Al3GaF12 (space group Im-3m) / GGA-PBEsol (remark: doubtful) / directionally averaged hole effective mass (harmonic mean): 2.902 m0